First-principles data

Zr3CoP2 (space group Pnma, orthorhombic) / DFT-r2SCAN / mean Bader basin volume (Zr) 15.1 Å³ / mean Bader basin volume (Co) 13.8 Å³ / mean Bader basin volume (P) 20.6 Å³
KTlBr2 (space group P4/mmm) / r²SCAN+rVV10 / mean Bader basin volume (K) 22.2 Å³ / mean Bader basin volume (Tl) 32.8 Å³ / mean Bader basin volume (Br) 43.5 Å³
CrIr5P (space group P4/mmm, tetragonal) / DFT-r2SCAN / mean Bader basin volume (Cr) 8.8 Å³ / mean Bader basin volume (Ir) 15.8 Å³ / mean Bader basin volume (P) 10.4 Å³
Y3GeTe2 (space group Immm, orthorhombic) / r²SCAN+rVV10 / mean Bader basin volume (Y) 16.8 Å³ / mean Bader basin volume (Ge) 36.7 Å³ / mean Bader basin volume (Te) 40.1 Å³
Y2PdGe3 (space group Fmmm, orthorhombic) / DFT-r2SCAN / mean Bader basin volume (Y) 16.2 Å³ / mean Bader basin volume (Pd) 23.5 Å³ / mean Bader basin volume (Ge) 22.7 Å³
Pd3VTe4 (space group R3m, rhombohedral) / r²SCAN+rVV10 / mean Bader basin volume (Pd) 22.3 Å³ / mean Bader basin volume (V) 11.6 Å³ / mean Bader basin volume (Te) 33.4 Å³
Sr3Co2TiO9 (space group C2, monoclinic) / r²SCAN+U / mean Bader basin volume (Sr) 15.2 Å³ / mean Bader basin volume (Co) 6.9 Å³ / mean Bader basin volume (Ti) 6.7 Å³ / mean Bader basin volume (O) 12.0 Å³
potassium tetrachlorogallate (KGaCl4) (space group Pnna, orthorhombic) / r²SCAN+rVV10 / mean Bader basin volume (K) 20.8 Å³ / mean Bader basin volume (Ga) 10.7 Å³ / mean Bader basin volume (Cl) 33.4 Å³
BaYTl2 (space group P4/mmm, tetragonal) / DFT-r2SCAN / mean Bader basin volume (Ba) 30.1 Å³ / mean Bader basin volume (Y) 19.0 Å³ / mean Bader basin volume (Tl) 39.9 Å³
ZrNi2Pt (space group Cmcm, orthorhombic) / DFT-r2SCAN / mean Bader basin volume (Zr) 12.0 Å³ / mean Bader basin volume (Ni) 12.4 Å³ / mean Bader basin volume (Pt) 19.4 Å³
BaLa2O4 (space group Fd-3m, cubic) / DFT-r2SCAN / mean Bader basin volume (Ba) 30.3 Å³ / mean Bader basin volume (La) 19.6 Å³ / mean Bader basin volume (O) 18.7 Å³
Rb3TlCr2O8 (space group P-3m1, trigonal) / DFT-r2SCAN / mean Bader basin volume (Rb) 26.6 Å³ / mean Bader basin volume (Tl) 26.4 Å³ / mean Bader basin volume (Cr) 7.3 Å³ / mean Bader basin volume (O) 18.1 Å³
MgNi6Al3 (space group P21/m) / DFT-r2SCAN / mean Bader basin volume (Mg) 5.2 Å³ / mean Bader basin volume (Ni) 16.1 Å³ / mean Bader basin volume (Al) 5.4 Å³
CuMnAsS4 (space group Imma, orthorhombic) / DFT-r2SCAN / mean Bader basin volume (Cu) 13.7 Å³ / mean Bader basin volume (Mn) 9.7 Å³ / mean Bader basin volume (As) 14.2 Å³ / mean Bader basin volume (S) 22.3 Å³
C4H14N12O2 (space group P21/c) / r²SCAN+rVV10 / mean Bader basin volume (C) 5.6 Å³ / mean Bader basin volume (H) 2.7 Å³ / mean Bader basin volume (O) 18.6 Å³ / mean Bader basin volume (N) 13.0 Å³
Nb2P (space group Pmma) / DFT-r2SCAN / mean Bader basin volume (Nb) 15.1 Å³ / mean Bader basin volume (P) 17.7 Å³
Ti4ZnC2S (space group P-6m2, hexagonal) / DFT-r2SCAN / mean Bader basin volume (Ti) 9.4 Å³ / mean Bader basin volume (Zn) 22.4 Å³ / mean Bader basin volume (C) 13.4 Å³ / mean Bader basin volume (S) 18.3 Å³
La4RhPtAu2 (space group P2/m, monoclinic) / DFT-r2SCAN / mean Bader basin volume (La) 22.9 Å³ / mean Bader basin volume (Rh) 30.9 Å³ / mean Bader basin volume (Pt) 33.0 Å³ / mean Bader basin volume (Au) 34.8 Å³
MoPd12In3 (space group P4/mmm, tetragonal) / DFT-r2SCAN / mean Bader basin volume (Mo) 13.4 Å³ / mean Bader basin volume (Pd) 16.1 Å³ / mean Bader basin volume (In) 14.7 Å³
Y3Ir2PdIn3 (space group P-62m, hexagonal) / DFT-r2SCAN / mean Bader basin volume (Y) 15.3 Å³ / mean Bader basin volume (Ir) 29.1 Å³ / mean Bader basin volume (Pd) 22.6 Å³ / mean Bader basin volume (In) 21.7 Å³
ZrRhGe (space group P-62m, hexagonal) / DFT-r2SCAN / mean Bader basin volume (Zr) 13.9 Å³ / mean Bader basin volume (Rh) 18.8 Å³ / mean Bader basin volume (Ge) 17.2 Å³
RbSrVF6 (space group Imma) / r²SCAN+U / mean Bader basin volume (Rb) 27.3 Å³ / mean Bader basin volume (Sr) 16.7 Å³ / mean Bader basin volume (V) 7.9 Å³ / mean Bader basin volume (F) 16.1 Å³
NbCo2Zn (space group Fm-3m, cubic) / DFT-r2SCAN / mean Bader basin volume (Nb) 13.4 Å³ / mean Bader basin volume (Co) 13.2 Å³ / mean Bader basin volume (Zn) 12.1 Å³
LuIrSn (space group P-62m) / DFT-r2SCAN / mean Bader basin volume (Lu) 14.2 Å³ / mean Bader basin volume (Ir) 25.8 Å³ / mean Bader basin volume (Sn) 20.6 Å³